When a neutral Sb-site vacancy (V_Sb) (site 1 of 4) in In5Al2Sb7 (space group Imm2) (28-atom cell, from the pure elements) is calculated with BLYP (remark: doubtful: it includes the strain energy of another functional's geometry), the E_form is 1.58 eV.
We ran GGA-PBEsol on a neutral Hf-site vacancy (V_Hf) (site 2 of 2) in Sc3InHf2N6 (space group Pm) (24-atom cell, from the pure elements) and found that its E_form is 4.38 eV.
When a neutral Pt-site vacancy (V_Pt) (10-fold site) in Pt5InBi (space group P4/mmm) (28-atom cell, from the pure elements) is calculated with PET-MAD-S 1.6 (machine-learned potential), the E_form is 0.73 eV.
We ran r2SCAN+rVV10 on neutral antisite Co on the Cu sublattice (Co_Cu) (next to 10 Co and 2 Cu) in Co5NiCu2 (space group Pmm2) (32-atom cell, from the pure elements) (remark: doubtful: it includes the strain energy of another functional's geometry) and found that its E_form is -0.39 eV.
We ran r2SCAN+D3(BJ)-ATM on a neutral Ca-site vacancy (V_Ca) in a sheet of Sr2CaI6 (45-atom cell, from the pure elements) (remark: doubtful: it includes the strain energy of another functional's geometry) and found that its E_form is 7.28 eV.
When a neutral Sb-site vacancy (V_Sb) (9-fold site) in Zr2GaSb3 (space group P-4m2) (24-atom cell, from the pure elements) is calculated with GGA-PBEsol, the E_form is 3.12 eV.
When a neutral Br-site vacancy (V_Br) (site 2 of 3) in Li2TlMnBr6 (space group P-1) (30-atom cell, from the pure elements) is calculated with PET-OMat-S (machine-learned potential), the E_form is 0.82 eV.
When a neutral Pd-site vacancy (V_Pd) in Y2Pd2Ga (space group P4/mbm) (30-atom cell, from the pure elements) is calculated with HSE06 (remark: doubtful: it includes the strain energy of another functional's geometry), the E_form is 1.63 eV.
When a neutral Au vacancy (next to 3 Au) in Sr2Au3Ga (space group Pmm2) (24-atom cell, from the pure elements) is calculated with mBEEF (remark: doubtful: it includes the strain energy of another functional's geometry), the E_form is 1.24 eV.
When a neutral Si-site vacancy (V_Si) (site 2 of 5) in GeSi5 (space group P-6m2) (48-atom cell, Ge-rich) is calculated with GGA-PBEsol, the E_form is 2.45 eV.
When a neutral Ti-site vacancy (V_Ti) in Zr3TiN4 (space group P-1) (32-atom cell, from the pure elements) is calculated with PET-MAD-S 1.6 (machine-learned potential), the E_form is 2.58 eV.
We ran vdW-DF3-opt2 on neutral antisite Sc on the Zn sublattice (Sc_Zn) in Sc2HfZn6 (space group P6/mmm) (27-atom cell, from the pure elements) (remark: doubtful: it includes the strain energy of another functional's geometry) and found that its E_form is 1.17 eV.
When a neutral In-on-Bi antisite in In9SnBi2 (space group P4/mmm) (24-atom cell, from the pure elements) is calculated with GGA-PBEsol (remark: doubtful), the E_form is -0.07 eV.
We ran GGA-PBEsol on neutral F at an interstitial site (F_i) in LiBaP (space group P63/mmc) (24-atom cell, from the pure elements) and found that its E_form is -3.71 eV.
We ran GGA-PBEsol on a neutral Na-site vacancy (V_Na) (site 1 of 2) in KNa2YCl6 (space group R3) (30-atom cell, from the pure elements) and found that its E_form is 4.94 eV.
When a neutral Ni vacancy (14-fold site) in Au2Ni3Sn2 (space group R-3m) (28-atom cell, from the pure elements) is calculated with PET-OMat-S (machine-learned potential), the E_form is 0.18 eV.
When a neutral Be vacancy in BeZnTe2 (space group P-4m2) (32-atom cell, from the pure elements) is calculated with r2SCAN+D3(BJ), the E_form is 2.26 eV.
When neutral antisite La on the Co sublattice (La_Co) in CaLaCo4P4 (space group P4/mmm) (40-atom cell, from the pure elements) is calculated with HSE06 (remark: doubtful: it includes the strain energy of another functional's geometry), the E_form is 2.57 eV.
We ran GGA-PBEsol on a neutral Ru-site vacancy (V_Ru) in RuRh2 (space group P-3m1) (27-atom cell, Ru-rich) and found that its E_form is 2.29 eV.
We ran GGA-PBEsol on neutral antisite Sc on the Zn sublattice (Sc_Zn) in MgSc2Zn (space group P4/mmm) (32-atom cell, from the pure elements) and found that its E_form is 1.49 eV.
When a neutral Fe-site vacancy (V_Fe) (next to 8 Fe) in Fe6Co (space group R-3m) (28-atom cell, Co-rich) is calculated with MACE-MPA-0 (machine-learned potential), the E_form is 1.99 eV.
We ran r2SCAN+SOC on a neutral Ag-site vacancy (V_Ag) (site 1 of 3) in Ag6Zn6Sn (space group C2/m) (26-atom cell, from the pure elements) and found that its E_form is 0.60 eV.
When neutral antisite Zr on the Hf sublattice (Zr_Hf) (site 3 of 3) in Hf5ZrRu6 (space group Cmmm) (36-atom cell, from the pure elements) is calculated with MACE-MPA-0 (machine-learned potential), the E_form is 0.34 eV.
We ran LDA on neutral antisite Ga on the Al sublattice (Ga_Al) (site 3 of 3) in In2Ga2Al3As7 (space group Cm) (56-atom cell, from the pure elements) (remark: doubtful: it includes the strain energy of another functional's geometry) and found that its E_form is 0.34 eV.